DFT results

crystal; space group; case; theory; result; measured
hexagonal Al₂AsP; P6̄m2; superlattice with a 1 + 1 repeat; r2SCAN meta-GGA; "D(E) averaged from about 0.4 eV below to about 0.4 eV above E_F 0.190 states/eV per atom; shear modulus (VRH average) 39.93 GPa; Hill-averaged Young's modulus 106.0 GPa; polycrystalline Poisson's ratio ν (Hill average) 0.328; polycrystalline P-wave velocity 6.319 km/s; aggregate shear-wave velocity V_S 3.199 km/s"; -
MnCoGe; Pnma; -; DFT (PBEsol); net magnetic moment μ 1.19 μ_B/atom; saturation moment per atom 1.38 μB (TiNiSi type)
cubic perovskite CaZrO₃; -; -; HSE06+BSE; n(589 nm) with excitonic effects 2.218; CaZrO3 (orthorhombic perovskite, Pnma): refractive index 2.06 (at 589 nm, greatest principal value)
tetragonal LaCoGeP; P4/nmm; -; PET-OMat-S (machine-learned potential); "shear modulus (VRH average) 50.22 GPa; Hill-averaged Young's modulus 125.7 GPa; elastic stiffness c11 164.3 GPa; elastic stiffness c12 57.70 GPa; elastic stiffness c13 42.38 GPa; elastic stiffness c33 147.6 GPa"; -
tetragonal MgZnO₂; P4/mmm; superlattice with a 1 + 1 repeat; vdW-DF; volume per atom 10.3 A^3/atom; -
cubic Ru₂SiGe; Fm3̄m; superlattice with a 1 + 1 repeat; HSE06 hybrid DFT; D(E) averaged from about 0.4 eV below to about 0.4 eV above E_F 0.119 states/eV per atom; -
trigonal Mo₂C; P3̄m1; -; HSEsol; bulk modulus 319 GPa; Mo2C (phase not stated): bulk modulus 307 GPa
orthorhombic Co₂ZrSiGe; Cmmm; superlattice with a 1 + 1 repeat; MACE-MPA-0 (machine-learned potential); volume per atom 14.1 A^3/atom; -
tetragonal CrFePt₆; P4/mmm; superlattice with a 1 + 1 repeat; rSCAN; net magnetic moment μ 1.08 μ_B/atom; -
Y2Co3RuSi4; P-4m2; -; PET-OMat-S (machine-learned potential); bulk modulus 143 GPa; -
orthorhombic RuWO₄; Cmmm; superlattice with a 1 + 1 repeat; r2SCAN meta-GGA; mean W–neighbor distance (6 nearest neighbors) 1.970 Å; -
tetragonal HfZrNi₂Si₄; P4mm; -; MACE-MPA-0 (machine-learned potential); "elastic stiffness c44 118.5 GPa; highest Gamma-point phonon wavenumber of the calculated cell 349.9 cm^-1; polycrystalline Poisson's ratio ν (Hill average) 0.229; polycrystalline P-wave velocity 6.075 km/s; aggregate shear-wave velocity V_S 3.601 km/s; θ_D from elastic constants 480.8 K"; -
rhombohedral PrCuO₃; R3̄c; -; MS-PBEl; computed energy gap 0.00 eV; -
PdCuTe2Se2; P2/m; 1 + 1 superlattice; SevenNet-0 (machine-learned potential); highest Gamma-point phonon wavenumber of the calculated cell 163.3 cm^-1; -
Sc2TaNbN4; P3m1; 3 + 3 superlattice; PET-MAD-S 1.6 (machine-learned potential); bulk modulus 254 GPa; -
RhPtAg; P2/c; 2 + 2 superlattice; rMS-RPBEl; formation energy 0.09 eV atom⁻¹; -
Al2NbVO8; F-43m; 1 + 1 superlattice; DFT (PBEsol); formation energy -2.59 eV atom⁻¹; -
AgHgAlGaO4; P-6m2; 2 + 2 superlattice; DFT (PBEsol); D(E) averaged from about 0.4 eV below to about 0.4 eV above E_F 0.300 states/eV per atom; -
tetragonal AgGa₃As₂Se₂; P4̄m2; -; HLE16; m_e* 0.09 m_0; -
orthorhombic MoWIrPt₅; Amm2; superlattice with a 1 + 1 repeat; r2SCAN meta-GGA; volume per atom 15.2 A^3/atom; -
hexagonal V₄C₂SnGe; P6̄m2; superlattice with a 1 + 1 repeat; HSE06 hybrid DFT; computed energy gap 0.00 eV; -
cubic YCd₃; Fm3̄m; -; M11-L; D(E) averaged from about 0.4 eV below to about 0.4 eV above E_F 0.307 states/eV per atom; -
YInCO; P63mc; -; HSE06 hybrid DFT; computed energy gap 1.99 eV; -
orthorhombic Ir₂Rh₄Al₃Ga₃; Pmmm; superlattice with a 1 + 1 repeat; DFT-LDA; D(E) averaged from about 0.4 eV below to about 0.4 eV above E_F 0.378 states/eV per atom; -